Calculated properties

Compound; Symmetry; Case; Functional; Remark; Result; measured
NbTiO4; I-4m2; -; PBEsol; -; net spin moment 0.09 μ_B/atom; -
rock-salt AlAs; Fm-3m; (110) surface, 13.0 Å film; PBE; -; electron work function 4.68 eV; -
(010) orthorhombic ZnSiN2 surface; -; film 9.5 angstroms in thickness; PBE; -; VBM depth below vacuum 6.04 eV; -
(010) monoclinic ZrO2 surface; P21/c; film 7.8 angstroms in thickness; PBEsol; -; surface energy per unit area 2.45 J/m²; ZrO2 (monoclinic, P21/c): mean surface energy = 3.4 J/m² (surface enthalpy, anhydrous surface, averaged over facets, calorimetry on nanoparticles)
Ru3LaSi2; P6/mmm; -; PBE; -; electronic DOS in a window of about ±0.4 eV centered on the Fermi energy 0.865 states/eV per atom; -
InAlN2; Cm; -; PBEsol; -; avg. distance from Al to its 4 NNs 1.932 Å; -
RhRu3; Pm-3m; -; r2SCAN; -; "electronic DOS in a window of about ±0.4 eV centered on the Fermi energy 0.992 states/eV per atom; modulus of rigidity (Hill average) 215.4 GPa; polycrystalline Young's modulus (Hill) 528.5 GPa; max. Γ phonon freq. (computed cell) 173.8 cm⁻¹; Hill-averaged Poisson ratio 0.227; speed of sound (longitudinal, polycrystalline) 7.006 km s⁻¹"; -
ordered GaTe0.5Se0.5; R3m; freestanding sheet, 3L; r2SCAN+D4; doubtful; VBM depth below vacuum 4.59 eV; -
(10-10) NbC surface; P63/mmc; film 21.6 angstroms in thickness; r2SCAN; -; electron work function 3.54 eV; NbC (Fm-3m): work function = 3.8 eV
ordered Ge0.5Si0.5O2; P-421m; neutral vacancy on the Si sublattice, periodic cell with 24 atoms; RPBE; doubtful: the moment doesn't fit the electron count, so bands are partly filled on this k-mesh; "M_tot per cell 3.656 μ_B; highest spin magnetic moment among all atomic sites 0.362 μ_B"; -
Al3PAs2; Cc; (010) surface, 11.9 Å film; HSE06@PBE; -; theoretical minimum vertical band gap 2.127 eV; -
SiC; Pmm2; Ga substituting for C (next to 4 C), under +2.4% of biaxial strain in the (010) plane, 1 in 16; PBE; -; energy of substitution -2.45 eV; -